Computed values

According to r2SCAN+rVV10, SiMe3(NEt2) adsorbed on bare Cu(111) (coverage 1.14 per nm², intact) has a length of the shortest adsorbate-to-surface H-Cu bond of 2.02 Å, a largest Δr(C–H) upon adsorption of 0.042 Å, a largest Δr(Si–N) upon adsorption of 0.017 Å and a largest Δr(C–N) upon adsorption of -0.017 Å.